Computed values

DFT-r2SCAN predicts that Ca2Cu2ZrS5 in C2/m (at 300 K) has a lattice thermal conductivity along the a axis within a single 100 nm grain of 0.99 W/m-K, an intragranular κ$_{lat}$ along the b axis (grain size 100 nm) of 2.3 W/m-K and a c-axis κ$_{ph}$ within one 100 nm crystallite of 0.89 W/m-K.
DFT-r2SCAN predicts that BiO$_{9}$Ta$_{3}$ in P2$_{1}$/m (remark: has imaginary modes) has an ion-clamped dielectric constant of 5.51, a RI of 2.35, a double refraction of 0.149, a R (below E$_{g}$) of 0.162, an electronic polarizability volume of 24.0 Å³ per formula unit and a frequency of the highest polar LO mode of 934 cm^-1.